First-principles data

ordered In0.5Al0.5P0.75As0.25 (space group Cm, monoclinic), Sn_As, 1 of 4 replaced by r²SCAN (remark: doubtful: the moment doesn't fit the electron count, so bands are partly filled on this k-mesh) → net spin moment of the cell 0.632 μB, largest spin moment on one atom 0.097 μB